DFT results

formula; symmetry; functional; index of refraction (n); optical birefringence; measured
Tb₃AuSnS₇; P6₃; r²SCAN, of the electrons alone, at long wavelengths; 2.732; 0.029; -
LiAl(SO₄)₂; C2/m; r²SCAN, of the electrons alone, at long wavelengths; 1.583; 0.029; -
double perovskite Ca₂InNbO₆; -; r²SCAN, of the electrons alone, at long wavelengths; 2.094; 0.027; -
RuOs₃Si₄; R3; r²SCAN, of the electrons alone, at long wavelengths; 4.850; 0.111; -
Ho₃ScO₆; R3̄; r²SCAN, of the electrons alone, at long wavelengths; 1.967; 0.020; -
NaLi3SiO4; I4/m; r²SCAN, of the electrons alone, at long wavelengths; 1.583; 0.010; -
paraelectric hexagonal YGaO₃; -; r²SCAN, of the electrons alone, at long wavelengths; 1.975; 0.016; -
CsNbMoO₆; Ima2; r²SCAN, of the electrons alone, at long wavelengths; 2.150; 0.199; -
CdGeN2; I-42d; r²SCAN, of the electrons alone, at long wavelengths; 2.508; 0.022; -
NaLi₂BN₂; I4mm; r²SCAN, of the electrons alone, at long wavelengths; 1.795; 0.231; -
Na₃Al₃(BO₃)₄; F4̄3c; r²SCAN, of the electrons alone, at long wavelengths; 1.435; 0.000; -
Ba₂PbZrO₆; P4/nbm; r²SCAN, of the electrons alone, at long wavelengths; 2.303; 0.048; -
BiThO₃(IO₃); Pbca; r²SCAN, of the electrons alone, at long wavelengths; 2.243; 0.068; -
Sm₂Zr₃F₁₆; P422; r²SCAN, of the electrons alone, at long wavelengths; 1.821; 0.519; -
CsBi₅Te₈; C2/m; r²SCAN, of the electrons alone, at long wavelengths; 3.964; 0.642; -
Pr₂ScIrO₆; P2₁/c; r²SCAN, of the electrons alone, at long wavelengths; 2.330; 0.055; -
NaBaLuF6; P312; r²SCAN, of the electrons alone, at long wavelengths; 1.423; 0.001; -
cubic BaF₂; -; r²SCAN, of the electrons alone, at long wavelengths; 1.507; 0.000; refractive index 1.4744 (cubic, single crystal, at 589 nm, 298 K)
Rb₃LuGe₃O₉; P1; r²SCAN, of the electrons alone, at long wavelengths; 1.684; 0.021; -
Pb₂(BO₃)F; Cm; r²SCAN, of the electrons alone, at long wavelengths; 1.913; 0.182; -
GaPO4; Cc; r²SCAN, of the electrons alone, at long wavelengths; 1.528; 0.006; GaPO4 (quartz type, P3121): refractive index 1.603 (at 589 nm)
Cs₃ScV₂O₈; P3̄m1; r²SCAN, of the electrons alone, at long wavelengths; 1.865; 0.075; -
NbOI₂; C2; r²SCAN, of the electrons alone; 2.618; 0.628; -
Tl₂AgCuI₄; I4̄2m; r²SCAN, of the electrons alone; 2.482; 0.071; -